Simulation summary

Formula  Symmetry  Method  Result
SnZnAg2S4  No. 121  DD-r²SCANH with spin-orbit coupling  excess of the least direct gap over the band gap by DD-r2SCANH 0.00 eV
AlSc3  No. 194  PBEsol  shear modulus 45 GPa; Young's modulus 110 GPa
GaRh6Mg4P6 (111) surface  No. 229  RPBE  adsorption energy of O by RPBE -0.12 eV; adsorption energy of CO by RPBE -1.13 eV; adsorption energy of O less that of CO by RPBE 1.01 eV
FeB3  No. 12  r2SCAN  formation energy -0.09 eV/atom
Na3InGa2O6  C2/m  r²SCAN+rVV10  volume 10.8 Å³/atom
AgNbO3  R3c  HSE06  net magnetic moment 0.00 μB/atom
IrHfLaSrO6  No. 7  r2SCAN  net magnetic moment 0.00 μB/atom
Pt2Mn9B8  No. 55  r2SCAN  formation energy -0.38 eV/atom